An ordered monolayer of the thiol C11H22S (R-SH → RS* + ½ H2, R = undec-10-enyl) on bare Al(111) surface (coverage 3.63 molecules nm⁻², 1 per surface cell) was studied in rev-vdW-DF2 (remark: not checked against measurements; a thicker slab binds a little more weakly), where its grafting energy per molecule from the vapour onto the ungrafted surface (favourable when negative) equals -2.06 eV and its grafting energy per unit area from the vapour onto the ungrafted surface (negative = favourable) equals -7.5 eV/nm².
Within r²SCAN+rVV10, the short-circuited TiN(111)/wz-Al0.67Sc0.33N(0001)/TiN(111) heterostructure with each electrode terminated by its Ti plane (8 cation planes thick, ordered alloy with zigzag chains of the rarer cation, rock-salt TiN strained to fit the film, abrupt single-domain model, with Al in place of all the outermost cations at its top interface, polarized toward the top interface) (remark: the same calculation in HSE06 missed its lab check; the electrode is strained by up to 5.6%) is found to have an electron injection barrier at the electrode from which the polarization points away of 0.60 eV, an E_C − E_F at the interface that the polarisation points towards of 1.71 eV, a p-type Schottky barrier with polarisation pointing away from the interface of 2.73 eV and a Φ_p (P pointing toward the interface) of 1.62 eV.
Within r2SCAN meta-GGA, substitutional Li on the W site in amorphous W2C (unweighted average over sites) (remark: a learned potential made the glass) is found to have a q_Bader(Li) of 0.84 e, a volume enclosed by the zero-flux surfaces around Li of 2.9 Å3, a local magnetic moment of Li of 0 Bohr magnetons and a minimum interatomic distance to Li of 2.12 Å.
Within DD-RSH-CAM, a substitutional indium impurity at the magnesium site (In_Mg) in MgZn3Se4 (space group P-43m) (ordered alloy) is found to have a d_min(In–Se), q = +1 of 2.56 Å, a distance of the In atom from the lattice site, charge +1 of 0.01 Å, a d_min(In–Se), q = -1 of 2.74 Å and a distance of the In atom from the lattice site, charge -1 of 1.37 Å.
The band of the antisymmetric Mo-Cl stretch of Cl bonded to Mo (one mode per cell) at the reacting site after the step O-MoCl4* + AlMe3 → O-MoMeCl3* + AlMe2Cl (earlier: MoCl5 binds at O-H and loses Cl as HCl) on alpha-cristobalite SiO2 (101) surface carrying 4.9 × 10¹⁴ single silanols/cm² (simulation cell of 1.6 nm²) was studied in rev-vdW-DF2 (remark: the product may have lower forms), where its mean bond distance of the stretching bonds equals 2.296 Å.
Within r2SCAN meta-GGA, neodymium-doped ZrO2 in the polar Pca2_1 phase, Nd on 6.25% of cation sites with compensating V_O on 1.56% of O sites (ε_biax = -2%, (111) film, one Zr30Nd2O63 SQS, monodomain, axes: 1 long, 3 along P (P = 0 in fluorite)) (remark: not checked against measurements) is found to have a C44 of 77 GPa, a C55 of 69 GPa and a C66 of 103 GPa.
Within ωB97M-V/C-PCM//B3LYP-D4, the aqueous cleavage of the Si-O bond of Si(OH)-O at a corner of the cage Si4O6, whose other corners bear H (a cluster model of SiO2) by water (helped by H3PO4) (with 3 extra explicit water molecules and 1 M etchant, via an associative route) (remark: this method missed its lab check) is found to have a ΔG(separated reactants → reactant complex) at 25 °C of 19.0 kJ/mol, an activation free energy from the separated reactants to the first transition state (Si–O bond formation) at 25 °C of 54.9 kJ/mol, a relative Gibbs energy of the intermediate adduct (25 °C, separated reactants taken as zero) of 52.6 kJ/mol, a Gibbs energy change from the separated reactants to transition state 2 (Si–O bond scission accompanied by 2 hydrogen transfers) at 25 °C of 69.7 kJ/mol and a free energy of the product complex with respect to the isolated reactants at 25 °C of -31.8 kJ/mol.
Within HSE06 on r²SCAN geometries, an O atom (bonded to 2 Ga and 1 Zn; 3.37 Å from the defect) at interstitial H (charge -1; as a hydroxyl; nearest metals Ga at 2.3 Å, Zn at 2.4 Å, Zn at 2.5 Å, Zn at 2.6 Å and In at 2.6 Å) in melt-quenched amorphous InGaZnO4 (quench rate 3 K/ps) (remark: such values missed their lab check; a learned potential made the glass; it may ionize in a larger cell; metals trap two of the electrons, and in HSE06 such forms are almost never as stable as charge +1) is found to have a C_Q(¹⁷O) of 4.86 MHz.
Be migration by the vacancy mechanism in RuSi (space group Pm-3m) (on Ru's site, paired with a vacancy of Ru) was studied in r2SCAN meta-GGA (remark: this method missed its lab check; an upper bound), where its activation energy for diffusion with a frozen-in vacancy concentration equals 3.27 eV.
Ga in solid solution in Ni2Si (space group Pnma) (chemical potentials bounded by the elemental phases or spontaneous vacancy formation, competing compounds not considered) was studied in optB86b-vdW on r²SCAN geometries (remark: the same calculation in r2SCAN missed its lab check), where its activation energy for Ni-vacancy-mediated diffusion at equilibrium under Ni-rich conditions, referenced to the most stable site equals 4.93 eV and its Si-rich equilibrium activation enthalpy of diffusion via V_Ni, with its most stable site as the zero of energy equals 1.71 eV.
the reactant complex (RC) for the ligand-exchange reaction MoBr4 + SiCl4 → MoBr3Cl + SiBrCl3 in the gas phase (triplet state) was studied in PBE0-D3(BJ)//ωB97X-D3(BJ) (remark: not checked against measurements), where its enthalpy minus the summed enthalpies of the isolated reactants, all at 298 K equals -12.4 kJ/mol.
A pair made of a substitutional aluminum impurity at the gallium site and a gallium-site vacancy (Al_Ga–V_Ga) in wurtzite GaN (total magnetic moment 2 μB for q = +1 and 3 μB for q = 0, metastable configuration at q = +1) was studied in r2SCAN meta-GGA (remark: may be a broken-symmetry spin state; the spin is unsure; such values missed their lab check), where its emission FWHM at 0 K for electron capture in charge state +1 equals 0.32 eV.
Within transition-state theory on PBEsol, a single Fe adatom at an A step (with a square microfacet) of Rh(111) (remark: the same calculation in r2SCAN+rVV10 missed its lab check on barriers) is found to have a step-down hop rate per path at 25 °C of 210 s⁻¹, a step-down hop rate per path at 100 °C of 23000 s⁻¹, a step-down hop rate per path at 250 °C of 4.7e+06 s⁻¹ and a step-down hop rate per path at 400 °C of 9.1e+07 s⁻¹.
An O atom (bonded to 2 Ga and 1 Zn; 2.86 Å from the defect) at interstitial H (charge -1; as H on metal; nearest metals Ga at 1.6 Å, Zn at 1.8 Å, Ga at 2.8 Å, Ga at 2.9 Å and In at 3.1 Å) in amorphous In-Ga-Zn oxide (In:Ga:Zn = 1:4:1) was studied in LAK on r²SCAN geometries (remark: such values missed their lab check; a learned potential made the glass; usually not the lowest form at this charge; includes a lasting rearrangement of the glass), where its C_Q(¹⁷O) equals 3.98 MHz.
Si on Y's site in cubic Y2O3 (space group Ia-3) (on the Y site with 6 O neighbours at a mean 2.28 Å, net spin 0 μB at charge -1 and 1 μB at charge -2, in a metastable form at charge -1) was studied in r²SCAN + one-dimensional multiphonon theory with HSE06 coupling (remark: it has rearranged away from the named sites; other routes probably dominate; such values missed their lab check badly, and real capture can be far faster), where its σ_n(T = 300 K) for direct multiphonon capture of an electron at a defect of charge -1 equals 3.2e-19 cm².
wurtzite Zn0.67Mg0.33O with Se on 8.33% of the anion sites (stress-free, one quasi-random Zn32Mg16O44Se4 cell, uniform polarization reversal through the layered hexagonal structure) was studied in DFT-LDA (remark: the same calculation in r2SCAN+rVV10 missed its lab check; real films switch at far lower fields), where its forward intrinsic coercive field (maximum-slope estimate from the switching path) equals 21.6 MV/cm and its theoretical intrinsic coercivity from the steepest slope of the polarization-reversal path, backward equals 19.2 MV/cm.